{"compound": "tin tantalum vanadium oxide (SnTaV3O12)", "space_group": "R3c, #161", "method": "DFT (r2SCAN)", "ΔHf [eV atom⁻¹]": -2.52}